Relaxed structures from a DFT study of interstitial O near the interface of amorphous HfO2 on amorphous In3GaZn2O8

They can include metastable forms and reference structures, such as a clean host or a free molecule. Learned potentials proposed many of the starting structures, and made any amorphous part.

A periodic cell (Ga20Hf80In60O321Zn40, charge +2), relaxed in HSE06:
521
Lattice="11 11 0 -11 11 0 0 0 26.6804" pbc="T T T"
O 4.342 5.761 0.313
In 1.727 9.234 0.273
O 4.364 16.798 0.336
In 1.722 20.254 0.282
O -5.935 11.024 0.527
O 5.055 11.013 0.533
O -7.518 8.3 0.729
O 3.488 8.274 0.713
Ga 0.838 4.074 0.751
Ga 0.82 15.076 0.757
O -0.486 5.389 0.913
O -0.499 16.395 0.914
In -1.356 1.822 0.956
In -1.371 12.821 0.955
O 0.422 7.772 1.117
Zn -5.921 12.889 1.096
Zn 5.064 12.868 1.112
O 0.406 18.786 1.117
O -3.968 5.312 1.425
Zn -4.092 7.397 1.423
Zn 6.903 7.392 1.423
O -3.967 16.297 1.417
O -3.563 9.677 1.475
O 7.439 9.665 1.468
O -2.135 7.355 1.571
O -2.145 18.353 1.555
In -1.388 9.399 1.794
In -1.373 20.396 1.798
O 0.599 2.593 1.908
O 0.698 10.201 1.903
In 1.894 11.932 1.949
O 0.6 13.586 1.916
O 0.715 21.209 1.923
O 1.945 5.052 1.981
In -6.148 9.524 1.967
In 4.851 9.514 1.969
In -9.101 11.946 1.957
O 1.937 16.074 1.954
In 3.664 6.512 2.095
In 3.664 17.534 2.108
In -2.103 5.271 2.338
Zn -3.784 11.405 2.326
Zn 7.22 11.405 2.299
In -2.103 16.27 2.35
Ga 0.742 6.453 2.402
O 3.557 13.141 2.436
O -7.436 13.158 2.422
Zn 5.927 15.126 2.418
Ga 0.734 17.466 2.405
O -1.766 11.413 2.491
O 9.243 11.409 2.48
O -4.565 13.276 2.527
O 6.445 13.279 2.509
Zn -5.05 15.133 2.46
O -1.828 3.212 2.77
O -5.615 7.631 2.768
O 5.379 7.619 2.752
O -1.832 14.207 2.764
O 3.112 10.399 2.925
O -7.884 10.413 2.955
Zn 3.018 14.819 3.243
Zn 3.029 3.812 3.291
O 2.126 7.354 3.267
O 2.124 18.353 3.276
O 4.606 5.036 3.446
O 4.602 16.036 3.436
O -5.227 10.693 3.568
O 5.771 10.704 3.556
O -0.49 5.943 3.655
In 1.528 9.243 3.697
O -0.518 16.993 3.653
In 1.554 20.242 3.742
Zn 4.208 11.839 3.85
Zn -6.76 11.869 3.824
O -0.751 9.085 3.884
O -0.725 20.112 3.901
In -0.003 3.404 3.986
Zn -3.225 13.437 3.973
Zn 7.767 13.428 3.959
In -0.003 14.317 3.996
O -3.089 5.642 4.23
O -3.121 16.625 4.229
O 0.66 1.323 4.299
O 0.655 12.252 4.306
In -1.073 11.101 4.528
In 9.956 11.139 4.518
In -5.235 6.578 4.651
In 5.751 6.586 4.658
In -1.768 7.378 4.668
O 1.838 14.98 4.729
In -1.779 18.401 4.658
O 1.86 3.953 4.797
O -3.728 8.091 4.908
O 7.265 8.098 4.862
O 8.02 11.674 4.945
O -3.004 11.671 4.955
In -4.378 9.929 5.348
In 6.636 9.942 5.329
O 3.449 12.296 5.509
O -7.513 12.355 5.479
O -1.184 3.718 5.644
O -1.227 14.629 5.623
O 3.816 6.909 5.68
O 1.837 9.313 5.748
O -3.964 14.097 5.674
O 7.088 14.084 5.673
O 3.845 17.879 5.738
Ga -2.903 4.654 5.837
O -9.144 9.173 5.808
Ga -2.928 15.651 5.833
In 2.595 5.269 6.228
In -9.466 12.262 6.23
In 2.6 16.219 6.192
O -4.686 5.481 6.313
O 4.741 9.695 6.33
In 1.513 12.072 6.254
O -6.274 9.713 6.36
O -4.698 16.517 6.35
O -1.09 7.904 6.546
Ga 3.339 8.472 6.519
O -0.376 11.001 6.535
O 10.698 11.057 6.526
O -1.141 18.943 6.544
Ga -7.617 8.431 6.589
Zn 5.505 14.572 6.819
Ga -6.747 11.434 6.88
Ga 4.248 11.389 6.908
In -3.399 12.442 6.942
Zn -5.504 14.609 6.888
Zn 0.312 9.152 6.985
In 7.631 12.423 6.958
Zn 0.279 20.183 6.952
O -3.604 10.385 7.242
O 7.466 10.356 7.203
O -5.449 12.587 7.435
O 5.567 12.551 7.378
O -2.183 16.296 7.413
O 1.003 16.469 7.44
O 3.821 4.266 7.512
O -2.219 5.325 7.461
O 1.009 5.525 7.484
O 3.821 15.191 7.455
In -0.462 14.929 7.645
In -0.441 3.998 7.664
O 0.856 2.301 7.931
Ga -1.845 7.057 7.947
O 2.738 11.256 7.929
O -8.282 11.351 7.86
O 0.823 13.214 7.906
Ga -1.882 18.026 7.907
O -1.901 2.317 8.05
Zn -4.54 6.022 8.119
O -1.963 13.294 8.094
O 2.795 8.104 8.247
Zn -4.673 17.066 8.162
O -8.033 8.097 8.415
In -0.737 11.563 8.564
In 10.325 11.591 8.554
O 7.524 7.535 8.738
O -3.456 7.569 8.733
O -4.667 15.109 8.837
O 6.346 15.058 8.761
O 0.44 9.752 8.879
Zn 1.379 17.63 8.947
O 0.509 20.742 8.863
Zn 1.466 6.71 8.987
In -3.995 9.648 9.113
In 7.08 9.63 9.084
O -0.607 17.991 9.235
O -0.588 7.032 9.308
Zn 2.134 12.902 9.325
In -8.379 9.946 9.444
Zn -5.601 12.32 9.441
Zn 5.437 12.294 9.391
Zn -8.904 13.043 9.403
In 2.584 9.754 9.546
In 4.34 15.408 9.483
In 4.303 4.476 9.553
O -6.059 10.389 9.623
O 5.121 10.357 9.593
In -2.973 3.38 9.725
O -5.684 6.374 9.721
O 9.064 10.056 9.733
O 7.307 12.301 9.688
O -0.982 4.257 9.793
O 5.239 6.444 9.826
O -2.008 10.052 9.764
O -3.748 12.295 9.829
In -3.005 14.354 9.808
O -0.997 15.22 9.779
O 3.995 13.417 9.874
O -7.028 13.473 9.918
O 2.688 16.608 10.154
Ga -0.479 19.765 10.233
O 2.645 5.635 10.266
Ga -0.542 8.802 10.261
O -0.57 1.236 10.498
O -0.604 12.19 10.512
In -7.272 7.359 10.552
O 1.366 8.048 10.731
O 2.299 11.431 10.727
Ga -1.215 16.885 10.748
O 1.286 18.869 10.703
Ga -1.239 5.909 10.785
O -8.714 11.492 10.751
In -4.069 7.031 11.028
In 6.957 7.011 10.993
In 3.72 7.19 11.14
O 1.652 13.954 11.137
O 1.632 2.986 11.208
O -3.038 5.266 11.163
O -4.439 9.049 11.156
O 6.753 9.06 11.244
In 8.519 11.648 11.207
O -2.989 16.261 11.228
O -1.831 18.645 11.241
O -1.895 7.653 11.312
In -2.482 11.591 11.298
O 3.627 9.165 11.525
Ga 5.227 10.116 11.543
In -0.403 3.057 11.604
O -7.537 9.108 11.554
Ga -5.912 10.108 11.6
In -0.368 14.001 11.574
O -2.494 2.737 11.763
Zn 0.731 11.333 11.801
Zn -10.289 11.379 11.834
In 3.552 12.891 11.904
O -2.451 13.732 11.861
In -7.454 12.928 11.955
In 2.066 15.785 12.006
O -0.19 20.645 12.045
In 2.032 4.787 12.143
O -0.252 9.653 12.063
O 4.023 15.035 12.107
O -0.108 16.202 12.118
O 4.043 4.049 12.164
O -0.151 5.25 12.171
O 5.437 11.893 12.211
O -5.606 11.876 12.253
O 5.351 6.743 12.538
O -5.801 6.782 12.452
In 1.425 19.379 12.703
In 1.259 8.311 12.807
Zn -3.006 4.216 12.908
In -2.107 19.886 12.873
O 8.069 10.819 13.011
Zn -2.849 15.262 13.011
O -0.193 1.511 13.148
In -1.949 8.751 13.078
O -2.928 10.686 13.079
O -0.174 12.445 13.13
O 2.549 6.596 13.188
Ga 4.918 16.137 13.232
Ga 5.008 5.085 13.287
O 2.107 17.442 13.429
O 2.64 11.953 13.542
O -8.396 12.003 13.586
O -5.85 9.846 13.65
O 5.236 9.877 13.678
O -0.519 18.493 13.655
O 6.344 15.178 13.818
O -0.37 7.496 13.87
Zn -5.253 8.004 13.939
O 1.229 14.82 13.916
O -4.525 15.182 13.871
O 1.187 3.929 13.953
O -3.379 7.671 14.031
O 7.677 7.719 13.993
Zn 5.826 8.038 13.989
Hf -4.682 11.426 14.229
Hf 6.333 11.483 14.204
Hf 0.201 16.584 14.235
Zn 3.393 10.32 14.319
O -1.841 4.592 14.413
Hf -0.071 5.579 14.37
Zn -7.654 10.364 14.377
O 2.216 8.758 14.641
Zn -1.252 11.621 14.634
O -1.63 15.729 14.595
O 2.189 19.752 14.639
Hf 1.157 2.029 14.691
Zn 9.75 11.736 14.679
Hf 1.203 12.922 14.65
O 4.312 5.311 15.009
O 4.232 16.33 14.973
O -5.753 12.976 15.118
O 5.171 12.974 15.097
O -0.653 18.372 15.089
Hf 3.103 6.99 15.34
O 0.462 10.874 15.352
O -10.541 10.969 15.396
O -2.976 11.539 15.417
O 8.037 11.496 15.389
Hf 3.034 17.975 15.407
Zn -2.7 17.804 15.546
Zn -2.778 6.726 15.555
O -0.572 13.306 15.621
O -0.591 2.446 15.66
O -6.192 7.97 15.667
O 4.844 8.016 15.678
O 1.446 5.922 15.81
Hf 5.754 14.943 15.779
Hf -5.168 14.976 15.831
O 1.372 16.848 15.98
O -5.218 10.747 16.141
O -1.039 5.967 16.241
O 5.831 10.824 16.174
O 2.429 13.322 16.224
O -8.557 13.39 16.225
O -7.925 10.728 16.311
O 3.115 10.703 16.273
Hf -1.774 3.874 16.433
O -4.122 5.493 16.4
O 7.429 13.857 16.392
Hf -1.622 14.716 16.428
O -4.13 16.586 16.42
O -3.485 13.912 16.463
Hf 1.366 9.724 16.682
Hf -9.684 9.769 16.691
Hf -6.695 12.245 16.826
Hf 4.3 12.229 16.841
O -3.38 7.975 17.045
O 7.584 8.065 17.03
O -1.44 16.873 17.129
Hf -5.228 8.937 17.176
Hf 5.751 9.036 17.174
O 2.443 7.842 17.254
Hf -3.223 11.97 17.346
Hf 7.757 11.965 17.321
O -6.38 14.427 17.345
O 4.526 14.467 17.335
O 2.464 18.83 17.282
O -0.238 8.315 17.387
O -0.188 19.32 17.493
O 0.121 4.137 17.586
Hf 0.602 6.427 17.63
O 0.18 15.053 17.599
O 9.45 10.722 17.671
O -1.552 10.759 17.701
Hf 0.738 17.511 17.845
Hf 2.004 3.338 17.908
Hf 2.098 14.346 17.885
O -2.141 16.011 18.062
O -1.779 2.12 18.239
O -2.378 4.693 18.206
O -1.75 13.204 18.237
Hf -1.987 8.849 18.347
O -5.083 12.292 18.286
O 5.914 12.335 18.305
Hf -4.063 17.227 18.335
Hf -1.982 19.849 18.342
Hf -3.928 6.045 18.358
O -5.699 7.405 18.441
O 5.287 7.457 18.439
O -6.511 9.895 18.533
O 4.46 9.951 18.536
O -3.803 10.064 18.495
O 7.186 10.094 18.53
O -9.743 10.706 18.478
O 1.282 10.704 18.468
O 2.16 5.209 18.698
O -7.654 12.898 18.669
O 3.365 12.891 18.684
O 2.206 16.185 18.793
O 0.879 2.166 19.124
Hf -0.537 0.6 19.237
Hf -0.49 11.588 19.238
O 0.938 13.177 19.151
O -4.899 15.772 19.224
O 5.966 15.821 19.317
Hf -0.958 3.712 19.43
Hf -7.347 8.162 19.441
Hf 3.582 8.208 19.432
Hf -5.759 14.004 19.43
O -0.322 5.908 19.502
O -2.656 7.232 19.496
Hf 5.221 14.021 19.468
Hf -0.777 14.685 19.487
O -2.667 18.229 19.493
O -0.261 16.846 19.581
O 1.51 18.694 19.732
O 1.505 7.76 19.772
O -0.979 9.529 19.991
Hf -5.117 10.709 20.026
O -1.006 20.525 20.008
Hf 5.89 10.735 20.051
Hf -8.519 11.697 20.088
Hf 2.501 11.709 20.114
O -4.177 13.424 20.487
O 6.808 13.45 20.519
Hf 1.527 5.805 20.627
O 3.641 6.582 20.635
O -2.301 15.492 20.577
O -1.182 1.98 20.704
O -2.307 4.531 20.716
O -8.308 9.726 20.737
O -6.496 12.047 20.713
O 4.506 12.07 20.742
O -1.138 12.966 20.703
Hf 1.571 16.784 20.731
O 3.631 17.591 20.73
O 2.709 9.743 20.761
O -5.946 9.044 20.915
O 5.057 9.057 20.902
O 0.474 4.025 21.031
O -10.376 11.213 21.006
O 0.637 11.202 21.013
Hf -1.7 6.362 21.141
O -6.687 14.718 21.114
O 0.518 14.987 21.104
Hf -1.704 17.325 21.127
Hf 0.697 9.095 21.213
O 4.291 14.714 21.18
Hf 0.685 20.099 21.199
O -3.69 10.627 21.376
O 7.306 10.643 21.408
O -8.701 12.954 21.709
O 2.299 12.928 21.755
O 0.108 6.999 21.882
O 0.11 17.985 21.887
Hf -3.473 14.489 21.954
Hf 7.501 14.492 22.001
Hf 0.313 2.176 22.081
O -2.955 7.618 22.107
Hf 0.316 13.117 22.136
O -2.932 18.604 22.098
Hf 4.4 5.509 22.221
O -4.575 16.209 22.343
Hf 4.416 16.504 22.292
O -4.573 5.215 22.404
O 2.268 5.654 22.516
Hf -7.111 9.157 22.616
Hf 3.909 9.151 22.617
Hf -6.839 13.164 22.639
O 2.274 16.641 22.61
Hf -2.794 9.532 22.673
Hf 8.221 9.522 22.666
Hf 4.159 13.162 22.682
O 1.971 8.572 22.83
O -0.776 9.412 22.804
O 1.955 19.578 22.819
O -0.759 20.41 22.796
O -2.137 16.307 23.001
O -2.124 5.367 23.072
O 4.216 11.045 23.13
O -6.804 11.057 23.118
O -4.785 13.374 23.216
O -2.089 2.62 23.275
O -6.21 7.398 23.295
O 4.821 7.377 23.256
O 6.205 13.366 23.262
O -2.079 13.608 23.253
O 4.048 4.057 23.61
O 0.6 0.695 23.721
O 0.607 11.671 23.741
O 4.055 15.052 23.678
O 0.435 3.267 23.817
Hf -3.709 6.59 23.816
Hf 1.359 6.869 23.821
O 0.44 14.243 23.845
Hf -3.73 17.576 23.779
Hf 1.357 17.898 23.866
O -2.377 10.919 24.248
O 8.628 10.908 24.246
O -3.706 8.649 24.277
O 7.294 8.636 24.257
Hf -1.276 15.22 24.547
Hf -1.276 4.224 24.557
Hf -3.46 12.708 24.65
O 3.216 12.822 24.581
O -7.778 12.854 24.56
Hf -0.488 10.246 24.708
Hf 7.552 12.699 24.671
Hf -0.475 21.26 24.693
O 3.768 9.2 24.846
O -0.05 5.917 24.911
O -7.251 9.226 24.852
O -4.861 11.207 24.928
O 6.148 11.198 24.946
O -0.059 16.915 24.906
O -5.231 5.825 25.001
O 5.771 5.8 24.985
O 2.83 6.307 25.024
O 2.811 17.335 25.089
O 0.595 8.508 25.246
O 0.603 19.519 25.25
Hf 1.176 1.912 25.261
Hf -6.867 11.142 25.269
Hf 4.139 11.116 25.276
Hf 1.179 12.899 25.286
O -2.965 14.514 25.449
O -2.552 17.223 25.427
O -2.966 3.511 25.472
O -2.561 6.236 25.485
Hf 3.854 4.328 25.584
Hf -6.493 7.417 25.597
Hf 4.508 7.388 25.591
Hf 3.844 15.358 25.641
Hf -3.701 9.916 26.085
Hf 7.309 9.893 26.077
O -0.136 0.57 26.198
O -0.404 3.121 26.204
O -1.697 9.156 26.222
O -0.148 11.571 26.207
O -0.415 14.125 26.213
O -1.691 20.15 26.212
O 2.163 3.528 26.271
Zn -4.238 4.689 26.302
O 2.16 14.513 26.294
Zn -4.245 15.673 26.299
Hf -0.956 7.115 26.366
O -5.725 14.176 26.376
O 5.257 14.214 26.447
Hf -0.973 18.114 26.365
O 6.064 8.296 26.548
O -8.609 11.311 26.515
O 2.385 11.285 26.516
O -4.948 8.321 26.568
O -3.045 11.977 26.614
O 7.968 11.964 26.623
